| formula | space group | case | functional | result |
|---|---|---|---|---|
| ordered LaSi0.875Ge0.125 | Cm | - | HSE06 | density of states within about 0.4 eV of the Fermi energy 0.628 states/eV per atom; energy relative to the composition-weighted average of LaGe and LaSi in their Cmcm forms 2.249 meV per atom |
| diniobium carbide | P-3m1 | Cu(Nb), on 1 of 18 sublattice sites | r²SCAN | density of states within about 0.4 eV of the Fermi energy 0.404 states/eV per atom |
| LaAg5Zn7 | C2 | V(Ag)^0 (site 1 of 3), calculated in a cell of 26 atoms | PBEsol | density of states within about 0.4 eV of the Fermi energy 0.385 states/eV per atom |
| Ba2Pt3ZnSi4 | P-4m2 | - | r2SCAN+D3(BJ)-ATM | density of states within about 0.4 eV of the Fermi energy 0.440 states/eV per atom |
| NbRh | P4/mmm | Pd substituting for Rh, 25% Pd | BEEF-vdW | density of states within about 0.4 eV of the Fermi energy 0.855 states/eV per atom |
| Mg2Pt3Pd8 | P-1 | V(Pd)^0 (next to 2 Mg, 8 Pd and 2 Pt), calculated in a cell of 26 atoms | rev-vdW-DF2 | density of states within about 0.4 eV of the Fermi energy 1.036 states/eV per atom |
| MoNi5 | Cmmm | - | HSE06 | density of states within about 0.4 eV of the Fermi energy 0.547 states/eV per atom |
| Fe2Ni7 | P-62m | Cu(Fe), on 1 of 6 sublattice sites | r²SCAN | density of states within about 0.4 eV of the Fermi energy 0.920 states/eV per atom; near-E_F spin polarization -67.60 %; cell spin magnetic moment 27.55 μ_B; max. atomic spin moment m_s 2.972 μ_B |